transition-state theory on r2SCAN+rVV10 (no better than guessing on published processes) gives the initial uptake of tetrakis(tert-butoxo)hafnium after the inhibitor 3-hexyne (100 Pa; a full layer wherever it stays) on bare Ru(0001) versus amorphous HfO2 with 6.7 OH per nm² (precursor at 10 Pa) (remark: this method missed its lab check on sticking probabilities; first steps on ideal surfaces, not a film's selectivity; one patch of a glass that a learned potential made; this approach missed its lab check on selectivity; uptake on Ru(0001) is rough) a base-10 logarithm of the uptake rate on Ru(0001) relative to HfO2 at 150 °C of -24.3, a base-10 logarithm of the uptake rate on Ru(0001) relative to HfO2 at 250 °C of -21.5 and a base-10 logarithm of the uptake rate on Ru(0001) relative to HfO2 at 350 °C of -19.6.